First-principles data

We ran PBEsol+DMFT on L12 TiCo3 (Pm-3m) (-1.2% biaxial strain in the (110) plane) and found that its computed band-gap energy is 0.00 eV.